Computed values

Within DFT (LDA), monoclinic manganese nitride (Mn$_6$N) [C2/m, no. 12] is found to have a mean density of states in a window of roughly ±0.4 eV centred on E$_F$ of 1.183 states/eV per atom. monoclinic strontium calcium ruthenium oxide (Sr$_2$CaRuO$_6$) [P2$_1$/c, no. 14] was studied in DFT (PBEsol), where its mean density of states in a window of roughly ±0.4 eV centred on E$_F$ equals 0.391 states/eV per atom, its spin polarization near E$_F$ equals 67.60 % and its largest local magnetic moment (spin contribution) equals 1.071 μB. Within optB88-vdW, a neutral Pt-on-Si antisite (Pt$_{\mathrm{Si}}$) (site 2 of 3) in tetragonal lanthanum scandium platinum silicide (La$_2$ScPt$_3$Si$_4$) [P-4m2, no. 115] (supercell size: 30 atoms) is found to have a mean density of states in a window of roughly ±0.4 eV centred on E$_F$ of 0.504 states/eV per atom. Within OFR2, cubic potassium hafnium tantalum oxide (K$_2$HfTaO$_6$) [Fm-3m, no. 225] is found to have a mean density of states in a window of roughly ±0.4 eV centred on E$_F$ of 0.481 states/eV per atom.